Within PBEsol on HSE06 geometries, F on O's site next to Sr on Hf's site in HfO2 (Pca21) (charge 0, spin 1/2, on the O site with 3 Hf at a mean 2.10 Å, about C1 symmetry, nucleus: Hf with 7 O at 2.01 to 2.33 Å, 2.08 Å from the atom with the most spin) (remark: this charge is never the stable one; the electron may be partly the host's own) is found to have an atomic spin population (Voronoi partitioning) of -0.007 electrons.